Formula; Symmetry; Functional; Result
AuAg6Zn2; No. 12; DFT-PBEsol; "Voigt–Reuss–Hill shear modulus 23.26 GPa; VRH-averaged elastic modulus E 65.57 GPa; ν_H 0.409; aggregate compressional wave velocity V_P 3.678 km s⁻¹; speed of sound (shear waves, polycrystal) 1.441 km s⁻¹; Debye characteristic temperature from elastic data 192.8 K"
YAgCu; No. 107; PET-OMAD-S (machine-learned potential); "Voigt–Reuss–Hill shear modulus 31.40 GPa; VRH-averaged elastic modulus E 84.04 GPa; elastic tensor component C11 105.4 GPa; elastic tensor component C12 70.76 GPa; elastic tensor component C13 75.35 GPa; elastic tensor component C33 131.6 GPa"
ordered Ba0.75Sr0.25CaSn; No. 6; PET-MAD-S 1.6 (machine-learned potential); "Voigt–Reuss–Hill shear modulus 17.63 GPa; VRH-averaged elastic modulus E 44.25 GPa; Γ-point frequency of the computational cell's topmost phonon branch 177.3 cm^-1; ΔE_mix vs. Pnma BaCaSn and Pnma SrCaSn 2.292 meV/atom; ν_H 0.255; aggregate compressional wave velocity V_P 3.567 km s⁻¹"
ordered Sr1.5Ca0.5PdNiAs4; No. 8; MACE-MPA-0 (machine-learned potential); "Voigt–Reuss–Hill shear modulus 25.17 GPa; VRH-averaged elastic modulus E 67.25 GPa; Γ-point frequency of the computational cell's topmost phonon branch 204.9 cm^-1; ΔE_mix vs. Amm2 Sr2PdNiAs4 and Amm2 Ca2PdNiAs4 3.915 meV/atom; ν_H 0.336; aggregate compressional wave velocity V_P 4.094 km s⁻¹"
chalcopyrite cadmium germanium phosphide; -; DFT-PBEsol; "Voigt–Reuss–Hill shear modulus 37.31 GPa; VRH-averaged elastic modulus E 95.98 GPa; elastic tensor component C11 111.0 GPa; elastic tensor component C12 57.13 GPa; elastic tensor component C13 59.25 GPa; elastic tensor component C33 101.2 GPa"
ScCuSe2; P2/m; PET-OMAD-S (machine-learned potential); "Voigt–Reuss–Hill shear modulus 33.49 GPa; VRH-averaged elastic modulus E 85.86 GPa; ν_H 0.282"
W2Rh3Zn; No. 123; PET-MAD-S 1.6 (machine-learned potential); "Voigt–Reuss–Hill shear modulus 103.4 GPa; VRH-averaged elastic modulus E 269.5 GPa; elastic tensor component C11 428.5 GPa; elastic tensor component C12 94.17 GPa; elastic tensor component C13 180.1 GPa; elastic tensor component C33 296.8 GPa"
InSbSe2; R-3m; PET-OMAD-S (machine-learned potential); "Voigt–Reuss–Hill shear modulus 18.10 GPa; VRH-averaged elastic modulus E 48.27 GPa; elastic tensor component C11 71.03 GPa; elastic tensor component C12 30.45 GPa; elastic tensor component C13 42.70 GPa; elastic tensor component C33 61.91 GPa"
Hg3ZnSeTe3; Pmm2; PET-MAD-S 1.6 (machine-learned potential); "Voigt–Reuss–Hill shear modulus 14.74 GPa; VRH-averaged elastic modulus E 39.65 GPa; ν_H 0.345; aggregate compressional wave velocity V_P 2.925 km s⁻¹; speed of sound (shear waves, polycrystal) 1.423 km s⁻¹; Debye characteristic temperature from elastic data 149.6 K"
Rb2SiH5F; No. 107; PET-MAD-S 1.6+D3(BJ) (machine-learned potential); "Voigt–Reuss–Hill shear modulus 10.18 GPa; VRH-averaged elastic modulus E 26.08 GPa; elastic tensor component C11 40.32 GPa; elastic tensor component C12 12.02 GPa; elastic tensor component C13 11.86 GPa; elastic tensor component C33 28.46 GPa"
ZrTaCo2Ni2; No. 44; EAM (force field); "Voigt–Reuss–Hill shear modulus 67.21 GPa; VRH-averaged elastic modulus E 177.6 GPa; Γ-point frequency of the computational cell's topmost phonon branch 398.4 cm^-1; ΔE_mix vs. F-43m ZrTaCo4 and F-43m ZrTaNi4 1.171 meV/atom; ν_H 0.322; aggregate compressional wave velocity V_P 4.908 km s⁻¹"
Ta3Au2; No. 139; PET-MAD-S 1.6 (machine-learned potential); "Voigt–Reuss–Hill shear modulus 62.94 GPa; VRH-averaged elastic modulus E 169.2 GPa; elastic tensor component C11 218.0 GPa; elastic tensor component C12 171.9 GPa; elastic tensor component C13 145.6 GPa; elastic tensor component C33 267.9 GPa"
Ta4NiPt3Si4; P-43m; PET-OMat-S (machine-learned potential); "Voigt–Reuss–Hill shear modulus 21.19 GPa; VRH-averaged elastic modulus E 61.07 GPa; Γ-point frequency of the computational cell's topmost phonon branch 296.9 cm^-1; ν_H 0.441; aggregate compressional wave velocity V_P 4.104 km s⁻¹; speed of sound (shear waves, polycrystal) 1.334 km s⁻¹"
Ti3Co2Al; P4/mmm; EAM (force field); "Voigt–Reuss–Hill shear modulus 38.10 GPa; VRH-averaged elastic modulus E 102.4 GPa; elastic tensor component C11 159.9 GPa; elastic tensor component C12 64.59 GPa; elastic tensor component C13 101.8 GPa; elastic tensor component C33 130.5 GPa"
NbAg3; No. 225; PET-OMAD-S (machine-learned potential); "Voigt–Reuss–Hill shear modulus 31.06 GPa; VRH-averaged elastic modulus E 86.79 GPa; mixing energy relative to Nb and Ag in the Im-3m structure 305.5 meV/atom; ν_H 0.397"
Co7Ni2Cu; No. 156; MACE-MPA-0 (machine-learned potential); "Voigt–Reuss–Hill shear modulus 87.36 GPa; VRH-averaged elastic modulus E 227.6 GPa; elastic tensor component C11 328.2 GPa; elastic tensor component C12 151.5 GPa; elastic tensor component C13 102.7 GPa; elastic tensor component C33 360.9 GPa"
barium metaniobate (BaNb2O6); No. 55; SevenNet-0 (machine-learned potential); "Voigt–Reuss–Hill shear modulus 48.03 GPa; VRH-averaged elastic modulus E 124.6 GPa; ν_H 0.297; aggregate compressional wave velocity V_P 5.605 km s⁻¹; speed of sound (shear waves, polycrystal) 3.010 km s⁻¹; Debye characteristic temperature from elastic data 409.5 K"
ordered Cs0.5K0.5NaSe; No. 11; MACE-MPA-0 (machine-learned potential); "Voigt–Reuss–Hill shear modulus 10.59 GPa; VRH-averaged elastic modulus E 27.07 GPa; Γ-point frequency of the computational cell's topmost phonon branch 197.3 cm^-1; ν_H 0.278; aggregate compressional wave velocity V_P 3.271 km s⁻¹; speed of sound (shear waves, polycrystal) 1.814 km s⁻¹"
Ti8C3P2N3; No. 164; GFN1-xTB (tight binding); "Voigt–Reuss–Hill shear modulus 87.60 GPa; VRH-averaged elastic modulus E 229.6 GPa; elastic tensor component C11 311.8 GPa; elastic tensor component C12 138.6 GPa; elastic tensor component C13 152.0 GPa; elastic tensor component C33 312.0 GPa"
Os2SiGe; P21; SevenNet-0 (machine-learned potential); "Voigt–Reuss–Hill shear modulus 39.59 GPa; VRH-averaged elastic modulus E 111.7 GPa; Γ-point frequency of the computational cell's topmost phonon branch 398.7 cm^-1; ΔE_mix vs. P213 OsGe and P213 OsSi -18.27 meV/atom; ν_H 0.410; aggregate compressional wave velocity V_P 4.305 km s⁻¹"
Zn3Al3Ga2; No. 166; MACE-MPA-0 (machine-learned potential); "Voigt–Reuss–Hill shear modulus 10.90 GPa; VRH-averaged elastic modulus E 30.94 GPa; elastic tensor component C11 74.95 GPa; elastic tensor component C12 53.44 GPa; elastic tensor component C13 61.81 GPa; elastic tensor component C33 72.97 GPa"
W2Sb3; C2/m; PET-MAD-S 1.6 (machine-learned potential); "Voigt–Reuss–Hill shear modulus 57.97 GPa; VRH-averaged elastic modulus E 145.8 GPa; Γ-point frequency of the computational cell's topmost phonon branch 247.6 cm^-1; ν_H 0.257; aggregate compressional wave velocity V_P 3.952 km s⁻¹; speed of sound (shear waves, polycrystal) 2.260 km s⁻¹"
ZrCuSn; No. 187; PET-MAD-S 1.6 (machine-learned potential); "Voigt–Reuss–Hill shear modulus 54.92 GPa; VRH-averaged elastic modulus E 140.8 GPa; elastic tensor component C11 181.0 GPa; elastic tensor component C12 88.48 GPa; elastic tensor component C13 70.76 GPa; elastic tensor component C33 154.0 GPa"
Ti6NiAg3Al2; No. 107; EAM (force field); "Voigt–Reuss–Hill shear modulus 29.12 GPa; VRH-averaged elastic modulus E 79.20 GPa; Γ-point frequency of the computational cell's topmost phonon branch 280.6 cm^-1; ΔE_mix vs. P4/mmm Ti3Ni2Al and P4/mmm Ti3Ag2Al 24.32 meV/atom; ν_H 0.360; aggregate compressional wave velocity V_P 4.769 km s⁻¹"